DFT results

crystal; space group; system; functional; remark; result
C2H10N2OSe3W; No. 14; -; MN12-SX; -; calculated Eg (direct) 2.909 eV
Cd5S4Se; I4/m; -2% uniaxial strain along [001]; HSE06; -; "calculated Eg (direct) 1.402 eV; median energy of optical transitions 5.411 eV"
LiCd2InSe4; No. 121; biaxially strained by +1.5% in the (001) plane; PBEsol; -; calculated Eg (direct) 1.063 eV
ordered SnPb3Se3Te0.5S0.5; No. 44; -; BLYP; -; calculated Eg (direct) 0.175 eV
CsRbLa2O4; P-6m2; -; GW (G0W0 from r2SCAN); -; calculated Eg (direct) 4.456 eV
Sn3PtS3Se5; P3m1; -; LDA; doubtful: the gap is so narrow that the bands may be crossed or inverted; calculated Eg (direct) 0.771 eV
LaAgF4; P4/mmm; -; HSE06; -; calculated Eg (direct) 4.875 eV
N2O; Pnma; +3.38% shear strain between [001] and [100]; HSE06+D3; -; "calculated Eg (direct) 7.720 eV; strain energy 0.241 meV atom⁻¹; stress in shear 0.120 GPa"
LuHI2; No. 194; -; r2SCAN+D3(BJ); -; calculated Eg (direct) 3.571 eV
ScAl2Ga2N5; I-4m2; -0.5% biaxial strain in the (001) plane; LAK; -; calculated Eg (direct) 3.223 eV
C14H12N2O4; No. 2; (001) biaxial strain, ε∥ = +1.6%, ε⊥ = 0; DD-RSH-CAM; -; calculated Eg (direct) 5.884 eV
Ca2Pd2TeSeO12; No. 5; -; r2SCAN; -; calculated Eg (direct) 2.169 eV
ordered Y3Sc0.5In0.5N4; No. 10; +0.8% uniaxial deformation along [100]; evGW0@r2SCAN; -; calculated Eg (direct) 1.090 eV
strontium metasilicate (SrSiO3); No. 221; biaxially strained by -1.5% in the (001) plane; r2SCAN; -; calculated Eg (direct) 4.636 eV
HfMo2Se8; P-3m1; -; HSE06+D3(BJ); -; "calculated Eg (direct) 0.804 eV; hole conductivity effective mass (directional harmonic mean) 0.459 m_e"
Ge3TeSeS4; -; sheet; r2SCAN; -; calculated Eg (direct) 0.810 eV